* Ir2Al2Si (space group P-3m1): DFT (r2SCAN) R at λ = 450 nm 37 %, R at λ = 550 nm 25 %, R at λ = 633 nm 47 %, R at λ = 650 nm 49 %
* Nb4AuZnC2 (space group P-6m2): DFT (r2SCAN) R at λ = 450 nm 50 %, R at λ = 550 nm 50 %, R at λ = 633 nm 52 %, R at λ = 650 nm 51 %